Within a mean-field microkinetic model on rev-vdW-DF2 (worse than guessing on published processes), the thermal ALD cycle MoOCl3 / purge / H2 / purge for Mo on Mo(110) (doses: 10 Pa for 2 s then 100 Pa for 10 s, with 5 s purges) (remark: this model missed its lab check; saturation is unsure, as dense layers rebuild the surface; no growth of Mo; that may be false, as this functional puts deposition too far uphill) is found to have a net number of Mo atoms deposited per unit area per cycle at 100 °C of 0.00 atoms/nm² and a net number of Mo atoms deposited per unit area per cycle at 200 °C of 0.0062 atoms/nm².